TiTeSe (space group P2/m) by r²SCAN+rVV10 → average Ti Bader charge 1.59 e, average Te Bader charge -0.66 e, average Se Bader charge -0.93 e